Simulation summary

PBEsol predicts that cubic perovskite barium metatitanate (+0.75% shear strain between [001] and [110]) (remark: doubtful) has a directional harmonic mean hole mass ⟨1/mh*⟩⁻¹ of 1.085 m0.

MACE-MPA-0 (machine-learned potential) gives MgPd3 (Cmmm) (-1.2% uniaxial strain along [001]) an atomic volume of 16 Å³ per atom.

PET-OMAD-S (machine-learned potential) gives TlScS2 (P63/mmc) (+2% biaxial strain in the (0001) plane, other dimensions held) an energy relative to the unstrained structure of 6.797 meV per atom and a mean in-plane stress σ∥ (positive = tensile) of 2.345 GPa.

PBE predicts that MnCoSn2O6 (R3) (+1.5% biaxial strain in the (0001) plane) (remark: not the ground state) has an εzz (z normal to the (0001) plane) of -1.534 %.

revPBE predicts that CdHgSSe (R3m) (-3% biaxial strain in the (0001) plane) has an energy relative to the unstrained structure of 14.13 meV per atom and a mean in-plane stress σ∥ (positive = tensile) of -2.687 GPa.

LDA+SOC gives actinium dihydride (AcH2) (Fm-3m) (-2.25% uniaxial strain along [111]) an atomic volume of 16 Å³ per atom.

PBEsol gives Ga6O (R-3m) an enthalpy of formation of -0.3 eV atom⁻¹.

PBE gives Ta2Mo (Fmmm) an atomic volume of 17 Å³ per atom.